| crystal | space group | system | method | remark | ³³S Fermi contact hyperfine coupling [MHz] | uniaxial hyperfine constant (A∥ − a)/2 of sulfur-33 [MHz] |
|---|---|---|---|---|---|---|
| c-BN | - | N monovacancy paired with S incorporated on the N sublattice (VN–SN), charge +1, spin 1/2, about Cs symmetry, nucleus: S with 4 B at 1.79 to 1.87 Å, part of the defect, 2.95 Å from the atom with the most spin | PBEsol on HSE06 geometries | a lower, rearranged state exists; the isotropic part lacks core polarization | 9.90 | 2.29 |
| alpha-quartz SiO2 | P3221 | S on O's site next to Zr on Si's site, charge +3, spin 1/2, about C1 symmetry, nucleus: S with 1 O at 1.58 Å and 1 Si at 2.34 Å, part of the defect and with the most spin | DD-PBE0 on HSE06 geometries | the isotropic part lacks core polarization | 49.3 | 83.6 |
| Si-I | - | substitutional S dopant paired with a substitutional Pt dopant (SSi–PtSi), charge +1, spin 1/2, about C1 symmetry, nucleus: S with 3 Si at 2.33 Å and 1 Pt at 2.45 Å, part of the defect, 2.45 Å from the atom with the most spin | HSE06 | rough, as it's sensitive to the k-mesh; the isotropic part lacks core polarization | -4.68 | -0.73 |
| 4H-SiC | - | S incorporated on the Si sublattice (SSi), 4H polytype, charge -1, spin 1/2, on the quasi-cubic site of Si, about Cs symmetry, nucleus: S with 3 C at 1.87 to 1.92 Å, part of the defect, 1.91 Å from the atom with the most spin | r2SCAN on HSE06 geometries | the isotropic part lacks core polarization | 682 | 10.7 |
| monoclinic HfO₂ | - | S incorporated on the O sublattice paired with Nb incorporated on the Hf sublattice (SO–NbHf), charge -1, spin 1, on the O site with 3 Hf at a mean 2.08 Å, about C1 symmetry, nucleus: S with 1 Nb at 2.34 Å, 3 Hf at 2.37 to 3.06 Å and 1 O at 2.69 Å, part of the defect, 2.34 Å from the atom with the most spin | r2SCAN on HSE06 geometries | the isotropic part lacks core polarization | -4.25 | -0.65 |
| B4 ZnO | - | S incorporated on the O sublattice paired with Na incorporated on the Zn sublattice (SO–NaZn), charge 0, spin 1/2, about C3v symmetry, nucleus: S with 3 Zn at 2.28 Å and 1 Na at 2.60 Å, part of the defect and with the most spin | r2SCAN on HSE06 geometries | this charge is never the stable one; the isotropic part lacks core polarization | 28.7 | 38.0 |